First-principles data

Crystal & System & Method & Remark & ¹H Fermi contact hyperfine coupling [MHz] & Smallest-magnitude principal value of the ¹H hyperfine tensor [MHz] & Principal hyperfine parameter A$_{ii}$ of ¹H (second largest in magnitude) [MHz] & ¹H hyperfine coupling tensor principal component (largest in magnitude) [MHz] \\
\hline
amorphous Ga-Zn-O with Ga:Zn = 1:1 & H atom (neighbours Zn at 1.76 Å (which has 4 O); nearest O at 2.22 and 2.44 Å) with the most spin in its sphere at interstitial H (charge 0; as H on metal; nearest metals Zn at 1.8 Å, Ga at 2.6 Å, Ga at 2.7 Å, Ga at 2.8 Å and Ga at 2.9 Å) & DFT (r2SCAN) & a learned potential made the glass; this form is never the stable one in HSE06 & 1079 & 1074 & 1080 & 1083 \\